We ran ωB97M-V/SMD//B3LYP-D4 on intermediate 2 of Si(NHSiH3)F2-NHSiH3 + H2O (Si–N scission, NH3-assisted, aqueous, silicon nitride cluster model) (3 further explicit waters, etchant at 1 mol/L, associative path; at this point: adduct) and found that its Wiberg bond index (WBI) for the Si-N bond to the departing group is 0.42, its IAO net charge q(Si) of the central atom is 1.89 e, its IAO charge on the leaving N is -0.95 e and its Si-O Wiberg bond order (new bond) is 0.72.